Simulation summary

Crystal & Symmetry & Theory & Total DOS at the Fermi energy calculated with SOC [per eV per atom] \\
\hline
MgIn4Bi2 & Cmmm & r2SCAN+rVV10 & 0.48 \\
U2PtSi3 & Pmm2 & r²SCAN & 0.79 \\